Simulation summary

According to r2SCAN, ZrO2 + 3.12 at.% Ca (cation basis), orthorhombic Pbca, antipolar, with 1.56% of O sites empty to balance the dopant charge (on a (111) polar-phase template at +2% epitaxial strain, in its own energetically favored orientation, one Zr31CaO63 quasirandom configuration) (remark: not checked against measurements) has a minimum pseudocubic lattice parameter of 5.109 Å, an intermediate pseudocubic lattice parameter of 5.153 Å and a longest pseudocubic lattice constant of 5.326 Å. At the r2SCAN level, t-Hf0.5Zr0.5O2:Sc (P42/nmc) with 6.25% Sc on the cation sublattice and 1.56% charge-compensating V_O on the O sublattice (on a (001) polar-phase template at -1% epitaxial strain, in its own energetically favored orientation, one Hf15Zr15Sc2O63 quasirandom configuration) (remark: not checked against measurements) shows a minimum pseudocubic lattice parameter of 5.000 Å, an intermediate pseudocubic lattice parameter of 5.094 Å and a longest pseudocubic lattice constant of 5.204 Å.